{"compound": "non-crystalline InGaZnO4", "system": "O atom (neighbours Ga at 1.87 Å (which has 4 O), Ga at 1.96 Å (5 O), Ga at 2.02 Å (6 O), In at 2.21 Å (6 O)), quenched structure 4, no defects, broadening of 1 eV, energy axis shifted so the ZnO peak matches experiment", "method": "r2SCAN with half a core hole", "remark": "not checked against measurements; a learned potential made the glass", "cross section at the 1st of 3 maxima in the O K-edge NEXAFS spectrum [Mb]": 1.03, "O K-edge XAS peak cross-section (peak 2 of 3) [Mb]": 1.04, "O K-edge NEXAFS cross section at the 3rd of 3 maxima [Mb]": 0.45}
{"compound": "non-crystalline Ga2O3", "system": "O atom (neighbours Ga at 1.83 Å (which has 5 O), Ga at 1.83 Å (5 O), Ga at 1.95 Å (5 O)), quenched structure 1, no defects, broadening of 1 eV, energy axis shifted so the ZnO peak matches experiment", "method": "LAK with a full core hole on r2SCAN geometries", "remark": "not checked against measurements; a learned potential made the glass", "cross section at the 1st of 4 maxima in the O K-edge NEXAFS spectrum [Mb]": 1.19, "O K-edge XAS peak cross-section (peak 2 of 4) [Mb]": 0.71, "O K-edge NEXAFS cross section at the 3rd of 4 maxima [Mb]": 0.71, "σ_peak (O K-edge, peak 4 of 4) [Mb]": 0.51}